DFT results

compound & symmetry & method & result \\
\hline
BaLaCu$_2$O$_5$ & P4/mmm, tetragonal & DFT-r2SCAN & electrons per atom (filled shells, Ba 5p) 5.9; band centre from the Fermi level (filled shells, Ba 5p) -10.99 eV; electrons per atom (filled shells, La 5d) 1.2; band centre from the Fermi level (filled shells, La 5d) -3.27 eV; electrons per atom (filled shells, La 4f) 0.3; band centre from the Fermi level (filled shells, La 4f) -2.02 eV \\
LiPaAsO & P4/nmm, tetragonal & DFT-r2SCAN & electrons per atom (filled shells, Pa 6d) 2.0; band centre from the Fermi level (filled shells, Pa 6d) -5.30 eV; electrons per atom (filled shells, Pa 5f) 1.8; band centre from the Fermi level (filled shells, Pa 5f) -1.93 eV; electrons per atom (filled shells, As 4s) 1.5; band centre from the Fermi level (filled shells, As 4s) -10.99 eV \\